Formula & Symmetry & Functional & K_0 [GPa] \\
\hline
half-Heusler TiIrAs & - & DFT-HSE06 & 196 \\
ordered Al0.25In0.75N & Pm-3m & DFT-r2SCAN & 201 \\
In6TeS2Se3 & Cm & rVV10 & 27 \\
rock-salt cobalt monocarbide & - & PET-OMat-S (machine-learned potential) & 325 \\
Zn3Se2Te & P63mc & Stillinger-Weber (force field) & 77 \\
Li2BeSiSe4 & I-4 & DFT-PBEsol & 43 \\
La3Cu2Zn7 & C2/m & MACE-MPA-0 (machine-learned potential) & 61 \\
TaPt8 & I4/mmm & PET-OMAD-S (machine-learned potential) & 264 \\